Computed values

Within r²SCAN+rVV10, monoclinic BeLiCl₃ (space group C2/m) is found to have a calculated bandgap energy of 6.8 eV.

Within r2SCAN meta-GGA, trigonal Tl₃ZnTb₂ (space group P3m1) (remark: 4f moments left out) is found to have a net magnetic moment μ of 0.0 μB/atom.